Simulation summary

When the reaction RuO4 → RuO3* + O* at a full inhibitor layer of benzaldehyde (bound by benzaldehyde → benzaldehyde*; 2.2 per nm²), less one molecule per cell, on bare TiN(100) (1.78 nm² cell, gas at 10 Pa) is calculated with transition-state theory on rev-vdW-DF2//r2SCAN+rVV10 (remark: not checked against measurements; from a constrained structure, not a true saddle; its electronic state is in doubt; other bonds change too; with estimated vibrations), the log10 of the backward rate constant (s⁻¹) at 250 °C is -2.6.
We ran r2SCAN+rVV10 on the reaction [C3H5O]* + HfCl4 → Cl* + [C3H5O]HfCl3 at a full inhibitor layer of acetone (bound by acetone → C3H5O* + ½ H2; 4.7 per nm²) on clean W(110) (1.48 nm² supercell) (remark: not checked against measurements; the top may be a constrained point on the way into the layer) and found that its apparent activation energy relative to the separated reactants is -0.45 eV.
We ran r2SCAN+rVV10 on tris(acetylacetonato)ruthenium adsorbed on a full inhibitor layer of bis(dimethylamino)dimethylsilane (bound by SiMe2(NMe2)2 → SiC6H17N2* + ½ H2; 1.9 per nm²), less one molecule per cell, on bare Ru(0001) (1.57 nm² cell) (remark: not checked against measurements; it binds more strongly between the inhibitors) and found that its energy change on adsorption of the intact molecule (negative if bound) is -1.33 eV.
When the reaction [C3H6Cl2Si]H* + RuO4 → [C3H6Cl2Si]ORuO2(OH)* at a full inhibitor layer of trichloro(propyl)silane (bound by Si(nPr)Cl3 → SiC3H7Cl2* + Cl*; 2.0 per nm²) on bare Cu(111) (1.48 nm² cell, gas at 10 Pa) is calculated with transition-state theory on rev-vdW-DF2//r2SCAN+rVV10 (remark: not checked against measurements; an unconfirmed saddle; with estimated vibrations), the log10 of the first-order rate constant for reaction of the adsorbed species, in s⁻¹, at 250 °C is 1.2.
When aniline adsorbed on pristine Si–Co–Si trilayer-terminated CoSi2(111) (1.10 nm² supercell) is calculated with rev-vdW-DF2//r2SCAN+rVV10 (remark: not checked against measurements), the energy change on adsorption of the intact molecule (negative if bound) is -1.04 eV.
When the reaction C4H9S* → C4H8 + SH* at a full inhibitor layer of butanethiol (bound by BuSH + OH* → C4H9S* + H2O; 5.5 per nm²) on OH-terminated wurtzite ZnO(0001) with a bridging hydroxyl density of 5.6 nm⁻² (1.44 nm² supercell) is calculated with r2SCAN+rVV10 (remark: this method missed its lab check on layers' densities and losses; the polar slab has an unscreened field), the energy barrier is 2.81 eV, the reaction energy excluding product desorption is 0.97 eV, the ΔE_rxn to the separated products is 1.39 eV and the gaseous product desorption energy is 0.42 eV.
When the reaction F* + MoOCl4 → Cl* + MoOFCl3 on a-SiO2 with 4.1 F/nm² (1.45 nm² supercell) is calculated with optB88-vdW//r2SCAN+rVV10 (remark: not checked against measurements; one patch of a glass that a learned potential made; the slab has a lower form), the ΔE, separated reactants → adsorbed products is -0.05 eV, the E(separated products) − E(separated reactants) is 0.40 eV and the gaseous product desorption energy is 0.46 eV.
We ran optB88-vdW//r2SCAN+rVV10 on the reaction [C5H4N]* + MoO2Cl2 → Cl* + [C5H4N]MoO2Cl* at a full inhibitor layer of pyridine (bound by pyridine → C5H4N* + ½ H2; 4.6 per nm²) on clean Mo(110) (1.54 nm² supercell) (remark: not checked against measurements) and found that its ΔE, separated reactants → adsorbed products is -0.20 eV.
We ran r2SCAN+rVV10 on the reaction O-H* + Y(MeCp)3 → O-Y(MeCp)2* + MeCpH (Y(MeCp)3 = tris(methylcyclopentadienyl)yttrium) on OH-terminated amorphous HfO2 (6.7 OH nm⁻²) (1.19 nm² supercell) (remark: one patch of a glass that a learned potential made) and found that its ZPE correction to the transition-state energy, relative to the separated reactants is -0.08 eV.
We ran transition-state theory on HSE06-D3(BJ)//r2SCAN+rVV10 on the reaction Ru(dmpd)* + H2 → RuH* + Hdmpd on β-Si3N4(0001) with 6.0 OH and 6.0 NH per nm², carrying the product of O-H* + Ru(dmpd)2 → O-Ru(dmpd)* + Hdmpd (1.50 nm² cell, gas at 10 Pa) (remark: not checked against measurements; the precursor's own reaction is doubtful; the slab has a lower form) and found that its Arrhenius activation energy for desorption of the gaseous product at 250 °C is 2.47 eV and its log10(k_des/s⁻¹) of the gaseous product at 250 °C is -3.0.
When the reaction O-H* + RuO4 → O-RuO3(OH)* on Si0.5Ge0.5(100), with OH on each dimer's Si and H on its Ge, on alternate sides of the row (1.22 nm² cell) is calculated with optB88-vdW//r2SCAN+rVV10 (remark: r2SCAN+rVV10 missed its lab check on barriers; a lower path may exist; one random arrangement of the alloy), the apparent activation energy relative to the separated reactants is -0.44 eV.
When (cyclopentadienyl)tris(dimethylamido)hafnium adsorbed on (2×1)-reconstructed Si(100) with each dimer capped by one OH and one H (OH groups all on the same side of the row) (1.18 nm² supercell) is calculated with r2SCAN+rVV10, the shortest adsorbate–surface N–H distance (N of the adsorbate, H of the surface) is 1.78 angstrom.
We ran HSE06-D3(BJ)//r2SCAN+rVV10 on H2 adsorbed on amorphous Ta2O5 surface with 4.7 OH per nm², after dissociative adsorption Mo(cht)(CO)3 → Mo(cht)(CO)2* + CO (1.27 nm² supercell) (remark: not checked against measurements; one patch of a glass that a learned potential made; the slab has a lower form) and found that its energy change on adsorption of the intact molecule (negative if bound) is -0.15 eV.
When the reaction Ge-H* + MoO2Cl2 → Ge-MoO2Cl* + HCl on Ge(100)-(2×1), with one H on each dimer atom (1.28 nm² cell) is calculated with r2SCAN+rVV10 (remark: not checked against measurements), the ΔE, separated reactants → adsorbed products is 0.18 eV, the E(separated products) − E(separated reactants) is 0.44 eV and the gaseous product desorption energy is 0.25 eV.
We ran r2SCAN+rVV10 on the reaction O-H* + Hf(NMe2)4 → O-Hf(NMe2)3* + HNMe2 (Hf(NMe2)4 = tetrakis(dimethylamido)hafnium) at a full inhibitor layer of 3-hexyne (bound by hexyne → C6H10*; 0.6 per nm²) on disordered RuO2/Ru(0001) with 3.8 OH nm⁻², a stand-in for ruthenium's native oxide (1.57 nm² supercell) (remark: not checked against measurements; an unconfirmed saddle; one patch of a glass that a learned potential made) and found that its apparent activation energy relative to the separated reactants is -2.67 eV, its ΔE‡ (from the adsorbed state) is 0.58 eV and its ΔETS, inhibited minus uninhibited surface, each at its best site is 0.66 eV.
We ran transition-state theory on optB88-vdW//r2SCAN+rVV10 on the reaction [C5H4N]H* + Ru(EtCp)2 → [C5H4N]Ru(EtCp)* + EtCpH (Ru(EtCp)2 = bis(ethylcyclopentadienyl)ruthenium) at a full inhibitor layer of pyridine (bound by pyridine → C5H4N* + H*; 2.0 per nm²) on amorphous MoO3 with 4.1 OH per nm² (a model of molybdenum's native oxide) (1.46 nm² cell, gas at 10 Pa) (remark: not checked against measurements; a structure isn't fully relaxed; from a constrained structure, not a true saddle; its electronic state is in doubt; one patch of a glass that a learned potential made; with estimated vibrations) and found that its log10 of the first-order rate constant for reaction of the adsorbed species, in s⁻¹, at 250 °C is -15.6.